* InGaZnO$_4$ in a low-density amorphous state at 5.53 g/cm³, O atom (bonded to 2 In and 1 Ga; 3.76 Å from the defect) at interstitial H (charge +1; as a hydroxyl; nearest metals Ga at 2.3 Å, Ga at 2.3 Å, Zn at 2.5 Å, In at 2.9 Å and In at 3.0 Å): r²SCAN (remark: such values missed their lab check; a learned potential made the glass; includes a lasting rearrangement of the glass) quadrupole coupling C_Q of ¹⁷O 5.47 MHz, field-gradient asymmetry η 0.22